Computed values

RuIr2Ge7(111) surface [I4/mmm], slab: large by BEEF-vdW, on RPBE's structures -> CO adsorption energy (BEEF-vdW) -1.53 eV
Nb8O9N7 [P1], (-211) surface by BEEF-vdW, on RPBE's structures -> CO adsorption energy (BEEF-vdW) -0.59 eV